DFT results

- carbon bisulfide (CS₂) (Pnma): r²SCAN+rVV10 directionally averaged hole effective mass (harmonic mean) 1.531 m_0
- Al₃Ga₅Se₇S (P3m1), under +1.5% shear between [11-20] and [0001]: r²SCAN+D3(BJ) directionally averaged hole effective mass (harmonic mean) 0.612 m_0, strain energy per atom 0.152 meV/atom, shearing stress (τ) 0.135 GPa
- NaBaHgBi (F-43m), +1.5% biaxial strain in the (111) plane, other dimensions held: DFT-PBEsol (remark: doubtful) directionally averaged hole effective mass (harmonic mean) 0.189 m_0
- Sr₂SiCN₄ (C2/m), ε_biax = -2.4% in the (001) plane, all other strains zero: DFT-r2SCAN directionally averaged hole effective mass (harmonic mean) 1.191 m_0, strain energy per atom 11.12 meV/atom, average in-plane stress (σ_xx + σ_yy)/2 (tensile > 0) -4.089 GPa
- Bi2S2Te (R3m): r²SCAN+D3(BJ) directionally averaged hole effective mass (harmonic mean) 0.681 m_0
- C4H9NO4Te (Pc): rVV10 directionally averaged hole effective mass (harmonic mean) 3.948 m_0
- hexagonal yttrium sesquioxide (P-3m1), under uniaxial strain of -3% in the [11-20] direction, other dimensions fixed: DFT-PBEsol directionally averaged hole effective mass (harmonic mean) 0.858 m_0, strain energy per atom 10.56 meV/atom, uniaxial tensile stress (negative in compression) -8.526 GPa
- dilithium disulfide (LiS) (P6₃/mmc), ε_biax = +4.5% in the (0001) plane, all other strains zero: MS-PBEl directionally averaged hole effective mass (harmonic mean) 1.024 m_0, strain energy per atom 17.31 meV/atom, average in-plane stress (σ_xx + σ_yy)/2 (tensile > 0) 3.417 GPa